Calculated properties

Calculations on a Ga atom (neighbours O at 1.85, 1.86, 1.91 and 1.96 Å; nearest metal Ga at 2.78 Å; 1.59 Å from the defect) at an O vacancy (charge +1; the missing O was bonded to 2 Ga and 1 Zn; nearest metals Ga at 1.6 Å, Ga at 1.7 Å, Zn at 2.2 Å, Ga at 2.9 Å and Ga at 3.2 Å) in amorphous Ga-Zn oxide (Ga:Zn = 5:1) with HSE06 on r²SCAN geometries (remark: not checked against measurements; a learned potential made the glass; this method's Ga and In couplings were 30 to 70% too small in two measured radicals; the isotropic part lacks core polarization; this form is never the stable one in HSE06) yield an isotropic ⁶⁹Ga hyperfine coupling of 857 MHz, a principal ⁶⁹Ga hyperfine value (smallest in size) of 821 MHz, a principal ⁶⁹Ga hyperfine value (middle in size) of 824 MHz and a principal ⁶⁹Ga hyperfine value (largest in size) of 925 MHz. With RPBE//r²SCAN+rVV10, we obtain for the reaction Sb (adatom) + As (top layer) → Sb (top layer) + As (adatom) (incorporation of an adatom) on clean Si(001)-(2×1) surface with As as the topmost atomic layer (surface supercell of 2.36 nm²) (remark: not checked against measurements) an incorporation energy (negative if favourable) of 0.36 eV. Calculations on an O atom (bonded to 1 Ga and 3 Zn; 3.86 Å from the defect) at an O vacancy holding two H (charge +2; as one H on metal and a hydroxyl; the missing O was bonded to 2 Ga and 1 Zn; nearest metals Ga at 1.8 Å, Ga at 1.9 Å, Zn at 2.3 Å, Zn at 2.7 Å and Zn at 3.6 Å) in non-crystalline Ga-Zn oxide of metal composition Ga:Zn = 1:2 with r2SCAN meta-GGA (remark: not checked against measurements; a learned potential made the glass; without the cell's charged background, about 0.2 eV higher per unit of positive charge; with the core hole its sign may differ) yield an initial-state O 1s binding-energy shift (relative to its element's mean in the defect-free film) of -0.31 eV and an initial-state O 1s binding-energy shift (relative to the same atom without the defect) of 0.13 eV. Calculations on the aqueous [Zr(OH)<sub>2</sub>(H<sub>2</sub>O)<sub>6</sub>]²⁺ ion (dodecahedral geometry, singlet state) with ωB97M-V/SMD//B3LYP-D4 with no outer waters yield an intrinsic atomic orbital charge on Zr of 1.77 e, a mean intrinsic atomic orbital charge per water ligand of 0.18 e, a mean intrinsic atomic orbital charge per hydroxide ligand of -0.44 e and an intrinsic atomic orbital charge on the most positive H of 0.444 e. With scalar-relativistic CCSD(T), we obtain for an isolated neutral Tc–Hf atom pair (lowest electronic state obtained, classical binary collision, repulsive part of the potential only, energy in the centre-of-mass frame) (remark: not checked against measurements; less sure, as one determinant describes the pair poorly) a momentum-transfer cross section (at 100 eV) of 4.59 Å², a momentum-transfer cross section (at 300 eV) of 3.14 Å², a momentum-transfer cross section (at 1000 eV) of 1.88 Å² and a momentum-transfer cross section (at 3000 eV) of 1.06 Å². With r²SCAN ΔSCF, we obtain for a pair made of a Si substitutional and an O interstitial (Si<sub>Ge</sub>–O<sub>i</sub>) in alpha-Ge (at the measured lattice, charge 0, atom: Ge with 1 O at 1.79 Å and 3 Ge at 2.42 Å, 1.8 Å from the defect) (remark: such values missed their lab check; one k-point can split like atoms by about 0.3 eV; it made Ge-O's shifts about four times too small) a core-level Ge 2p binding-energy shift (relative to the perfect crystal) of 0.37 eV. Calculations on an adlayer of MoCp on Si-terminated hexagonal MoSi2(10-11) (A = 1.78 nm²) with RPBE//rev-vdW-DF2 (remark: not checked against measurements; at best metastable in rev-vdW-DF2; lies above a mixture of thinner and denser layers in rev-vdW-DF2) yield a mean formation energy per adsorbate (2.2 per nm², against Mo(s), CH4(g) and H2(g)) of 5.79 eV. Calculations on GaF<sub>3</sub> + AlH<sub>3</sub> → GaHF<sub>2</sub> + AlH<sub>2</sub>F (gas-phase ligand exchange) with transition-state theory with Eckart tunneling on ωB97M-V//ωB97X-D3(BJ) (remark: not checked against measurements; in ωB97M-V at 300 °C it's limited by collisions, so only an upper bound; overstated, as the saddle lies below the reactants; the pair may be trapped as a complex) yield a log10 of the rate constant in cm³ molecule⁻¹ s⁻¹ (100 °C, high-pressure limit) of -9.3, a log10 of the rate constant in cm³ molecule⁻¹ s⁻¹ (200 °C, high-pressure limit) of -9.3, a log10 of the rate constant in cm³ molecule⁻¹ s⁻¹ (300 °C, high-pressure limit) of -9.3 and a log10 of the rate constant in cm³ molecule⁻¹ s⁻¹ (400 °C, high-pressure limit) of -9.2. Calculations on the gas-phase reaction GaCl2(NEt2) → GaHCl2 + EtN=CHMe with r²SCAN-D4//PBE0-D3(BJ) (remark: not checked against measurements) yield an activation enthalpy at 298 K (one step) of 144.6 kJ/mol. Calculations on an O atom (bonded to 1 In, 1 Ga and 2 Zn at 1.86 to 2.33 Å) in underdense amorphous InGaZnO<sub>4</sub> of density 5.53 g/cm³ (sample 2, generated by quenching, no defect introduced) with r2SCAN meta-GGA (remark: such values missed their lab check; a learned potential made the glass) yield a quadrupole coupling C_Q of ¹⁷O of -3.46 MHz and a field-gradient asymmetry η of 0.66. With rev-vdW-DF2, we obtain for CH3CH2I adsorbed on W(110) a zero-point energy change on adsorption of -0.02 eV, a net Bader charge on the adsorbate of -0.04 e, a work function change on adsorption (one adsorbate per 1.14 nm²) of -0.91 eV and a highest harmonic wavenumber of the adsorbate of 3037 cm-1. With DFT (PBEsol), we obtain for Re<sub>2</sub>P (Pnma) (structure optimized with r2SCAN, axes chosen so that c > a > b) a product ρλ of resistivity and mean free path (constant mean free path, along a) of 15.8 ×10⁻¹⁶ Ω m², a product ρλ of resistivity and mean free path (constant mean free path, along b) of 12.7 ×10⁻¹⁶ Ω m², a product ρλ of resistivity and mean free path (constant mean free path, along c) of 11.0 ×10⁻¹⁶ Ω m² and a product ρλ of resistivity and mean free path (constant mean free path, from the conductivity's mean over directions) of 12.9 ×10⁻¹⁶ Ω m². With LAK + defect scattering theory, we obtain for off-center F on the Cu site in Al<sub>2</sub>Cu (I4/mcm) (remark: not checked against measurements) a residual resistivity in the dilute limit (averaged over directions) of 8.27 μΩ cm per at.%. Calculations on Cl replacing O (ClO) in monoclinic ZrO<sub>2</sub> (P2<sub>1</sub>/c) (charge +2, spin 1/2, on the O site with 3 Zr at a mean 2.09 Å, about C1 symmetry, nucleus: Zr with 6 O at 2.02 to 2.33 Å and 1 Cl at 2.45 Å, 2.33 Å from the atom with the most spin) with HSE06 hybrid DFT (remark: this charge is never the stable one) yield a net spin on the atom (in its Voronoi cell) of -0.005 electrons, a net s spin on the atom (in its PAW sphere) of -0.001 electrons and a net d spin on the atom (in its PAW sphere) of -0.003 electrons. Calculations on Na single atom + V_S(top) in free-standing 1H-TaS<sub>2</sub> monolayer with rev-vdW-DF2 (remark: the same calculation in r2SCAN+rVV10 missed its lab check; a site away from the opening is lower) yield a binding energy (at its deepest site, against the free atom, positive if bound) of 2.56 eV, an energy relative to bulk Na (at its deepest site) of -1.54 eV and an energy relative to an adatom on the pristine sheet (at its deepest site) of 0.46 eV. With ωB97X-D3(BJ), we obtain for gaseous nacnac (name: the neutral radical of the N,N'-dimethyl-2,4-pentanediiminato ligand) a zero-point energy of 5.184 eV.